First-principles data

amorphous oxide of In and Zn in the atomic ratio 5:1, In atom (bonded to 5 O; 2.51 Å from the defect) at an O vacancy (charge +2; the missing O was bonded to 3 In; nearest metals In at 2.3 Å, In at 2.5 Å, In at 3.0 Å, In at 3.6 Å and In at 3.7 Å) by LAK on r²SCAN geometries (remark: such values missed their lab check, which had only other elements; a learned potential made the glass; includes a lasting rearrangement of the glass) → quadrupole coupling C_Q of ¹¹⁵In 299 MHz
amorphous oxide of In and Zn in the atomic ratio 1:2, In atom (bonded to 5 O at 2.04 to 2.18 Å), defect-free, quenched sample 4 by HSE06 on r²SCAN geometries (remark: such values missed their lab check, which had only other elements; a learned potential made the glass) → quadrupole coupling C_Q of ¹¹⁵In 127 MHz
amorphous In-Ga-Zn oxide (In:Ga:Zn = 2:3:1), In atom (bonded to 6 O at 2.01 to 2.37 Å), defect-free, quenched sample 6 by DFT-r2SCAN (remark: such values missed their lab check, which had only other elements; a learned potential made the glass) → quadrupole coupling C_Q of ¹¹⁵In -310 MHz, field-gradient asymmetry η 0.58
amorphous oxide of In and Zn in the atomic ratio 2:1, In atom (with a share of the trapped electrons; neighbours O at 2.18, 2.18 and 2.21 Å; nearest metal Zn at 2.76 Å; 2.22 Å from the defect) at an O vacancy (charge 0; the missing O was bonded to 1 In and 3 Zn; nearest metals Zn at 1.9 Å, In at 2.2 Å, Zn at 2.3 Å, Zn at 2.3 Å and In at 3.3 Å) by HSE06 on r²SCAN geometries (remark: such values missed their lab check, which had only other elements; a learned potential made the glass; includes a lasting rearrangement of the glass) → quadrupole coupling C_Q of ¹¹⁵In -259 MHz, field-gradient asymmetry η 0.70
amorphous In-Ga-Zn-O (In:Ga:Zn = 4:1:1), In atom (bonded to 6 O at 2.07 to 2.27 Å), defect-free, quenched sample 7 by DFT-r2SCAN (remark: such values missed their lab check, which had only other elements; a learned potential made the glass) → quadrupole coupling C_Q of ¹¹⁵In -225 MHz, field-gradient asymmetry η 0.79
amorphous In-Ga-Zn-O (In:Ga:Zn = 5:1:6), In atom (bonded to 5 O; 2.24 Å from the defect) at an O vacancy (charge +2; the missing O was bonded to 1 In and 2 Zn; nearest metals In at 2.2 Å, Zn at 2.7 Å, Zn at 2.8 Å, Zn at 2.8 Å and Zn at 3.0 Å) by LAK on r²SCAN geometries (remark: such values missed their lab check, which had only other elements; a learned potential made the glass; includes a lasting rearrangement of the glass; the sign means little, as η is near 1) → quadrupole coupling C_Q of ¹¹⁵In 296 MHz
amorphous oxide of In and Ga in the atomic ratio 2:1, In atom (bonded to 7 O; 2.75 Å from the defect) at interstitial H (charge -1; as a hydroxyl; nearest metals Ga at 2.3 Å, In at 2.4 Å, In at 2.5 Å, In at 2.7 Å and In at 2.8 Å) by LAK on r²SCAN geometries (remark: such values missed their lab check, which had only other elements; a learned potential made the glass; it may ionize in a larger cell; metals trap two of the electrons, and in HSE06 such forms are almost never as stable as charge +1) → quadrupole coupling C_Q of ¹¹⁵In -178 MHz
amorphous In-Ga-Zn-O (In:Ga:Zn = 3:1:1), In atom (neighbours O at 2.12, 2.17, 2.17, 2.20 and 2.36 Å; H at 1.93 Å; nearest metal In at 3.16 Å; 1.93 Å from the defect) at an O vacancy holding two H (charge +2; as one H on metal and a hydroxyl; the missing O was bonded to 3 In and 1 Zn; nearest metals In at 2.1 Å, In at 2.2 Å, Zn at 2.7 Å, In at 2.7 Å and Zn at 2.9 Å) by DFT-r2SCAN (remark: such values missed their lab check, which had only other elements; a learned potential made the glass) → quadrupole coupling C_Q of ¹¹⁵In -82 MHz, field-gradient asymmetry η 0.54
a-In2O3, In atom (bonded to 6 O at 2.01 to 2.60 Å), defect-free, quenched sample 5 by DFT-r2SCAN (remark: such values missed their lab check, which had only other elements; a learned potential made the glass) → quadrupole coupling C_Q of ¹¹⁵In -390 MHz, field-gradient asymmetry η 0.32
amorphous oxide of In and Ga in the atomic ratio 3:1, In atom (bonded to 6 O at 2.09 to 2.38 Å) (the lower in coupling of 2 such), defect-free, quenched sample 8 by DFT-r2SCAN (remark: such values missed their lab check, which had only other elements; a learned potential made the glass) → quadrupole coupling C_Q of ¹¹⁵In -213 MHz, field-gradient asymmetry η 0.64
a-InGaZnO4, In atom (bonded to 5 O and 1 H; to 5 O without the defect; 2.24 Å from the defect) at an O vacancy with one H 4.1 Å away (charge -1; as H on metal; the missing O was bonded to 2 Ga and 1 Zn; the metals nearest to the vacant site are In at 2.0 Å, In at 2.1 Å, In at 2.4 Å, Ga at 2.8 Å and Ga at 3.5 Å) by LAK on r²SCAN geometries (remark: such values missed their lab check, which had only other elements; a learned potential made the glass; it may ionize in a larger cell; metals trap two of the electrons, and in HSE06 such forms are almost never as stable as charge +1) → quadrupole coupling C_Q of ¹¹⁵In -166 MHz
amorphous oxide of In and Ga in the atomic ratio 1:1, In atom (bonded to 5 O and 1 H; to 6 O without the defect; 2.42 Å from the defect) at an O vacancy holding one H (charge -1; as H on metal; the missing O was bonded to 3 In and 1 Ga; nearest metals In at 1.6 Å, Ga at 1.7 Å, In at 2.4 Å, In at 2.4 Å and Ga at 3.6 Å) by HSE06 on r²SCAN geometries (remark: such values missed their lab check, which had only other elements; a learned potential made the glass; metals trap two of the electrons, and in HSE06 such forms are almost never as stable as charge +1; the sign means little, as η is near 1) → quadrupole coupling C_Q of ¹¹⁵In 224 MHz
amorphous In-Ga-Zn-O (In:Ga:Zn = 4:2:3), In atom (bonded to 5 O; to 6 O without the defect; 2.58 Å from the defect) at an O vacancy holding one H (charge -1; as H on metal; the missing O was bonded to 1 In, 1 Ga and 2 Zn; nearest metals Zn at 1.6 Å, Ga at 1.7 Å, Zn at 2.0 Å, In at 2.6 Å and Zn at 3.2 Å) by LAK on r²SCAN geometries (remark: such values missed their lab check, which had only other elements; a learned potential made the glass; it may ionize in a larger cell; metals trap two of the electrons, and in HSE06 such forms are almost never as stable as charge +1; the sign means little, as η is near 1) → quadrupole coupling C_Q of ¹¹⁵In -203 MHz
amorphous oxide of In and Zn in the atomic ratio 1:1, In atom (bonded to 5 O; 3.93 Å from the defect) at interstitial H (charge -1; as H on metal; nearest metals Zn at 1.7 Å, In at 1.9 Å, Zn at 2.9 Å, Zn at 3.3 Å and Zn at 3.4 Å) by LAK on r²SCAN geometries (remark: such values missed their lab check, which had only other elements; a learned potential made the glass; usually not the lowest form at this charge; includes a lasting rearrangement of the glass) → quadrupole coupling C_Q of ¹¹⁵In -165 MHz
amorphous In-Ga-Zn oxide (In:Ga:Zn = 2:1:3), In atom (bonded to 6 O at 2.15 to 2.37 Å), defect-free, quenched sample 5 by HSE06 on r²SCAN geometries (remark: such values missed their lab check, which had only other elements; a learned potential made the glass) → quadrupole coupling C_Q of ¹¹⁵In 81 MHz
amorphous In-Ga-Zn-O (In:Ga:Zn = 3:2:1), In atom (bonded to 5 O; 3.92 Å from the defect) at interstitial H (charge -1; as a hydroxyl; nearest metals In at 2.6 Å, Zn at 2.6 Å, In at 2.7 Å, Ga at 2.8 Å and Ga at 3.0 Å) by LAK on r²SCAN geometries (remark: such values missed their lab check, which had only other elements; a learned potential made the glass; it may ionize in a larger cell; metals trap two of the electrons, and in HSE06 such forms are almost never as stable as charge +1) → quadrupole coupling C_Q of ¹¹⁵In -289 MHz